Computed values

NaCl-type PuTe (110) (d$_{slab}$ = 6.5 Å) was studied in mBEEF, where its work function equals 3.12 eV.
A neutral H interstitial in tetragonal LaRhGa [P4/nmm] (24-atom host supercell) was studied in r2SCAN+D3(BJ)-ATM, where its mean density of states in a window of roughly ±0.4 eV centred on E$_{F}$ equals 0.625 states/eV per atom.
Ni substituting for Fe (12-fold site) in Fe5Al8 [I-43m] (1 in 10) was studied in r2SCAN+rVV10, where its substitution energy equals -0.36 eV.
A neutral Ga vacancy (4-fold site) in ScInGa2O6 [Cm] (30-atom cell, from the pure elements) was studied in r2SCAN+rVV10, where its formation energy equals 9.50 eV.
Within GGA-PBEsol, a (100) film of HfGe2 (about 8 Å thick) is found to have a cell length a of 3.746 Å, a lattice parameter b of 14.75 Å, a mean nearest-neighbour distance of 2.624 Å and a vertical distance between the top and bottom atoms of 6.255 Å.
Within PET-OMat-S (machine-learned potential), Mn4Si3Ge [R3] is found to have a volume of 12.0 Å^3/atom.
A neutral F interstitial in rhombohedral Sr$_{3}$NiPtO$_{6}$ [R$\bar{3}$c] (44-atom supercell, elemental reference states) was studied in r2SCAN+rVV10 (remark: doubtful: it includes the strain energy of another functional's geometry), where its formation energy equals -1.64 eV.
Within HSE, Sn-site Al (site 1 of 3) in orthorhombic La$_{2}$Pd$_{3}$ZnSn$_{4}$ [C222] (on 1 of 12 sublattice sites) is found to have a mean density of states in a window of roughly ±0.4 eV centred on E$_{F}$ of 0.340 states/eV per atom.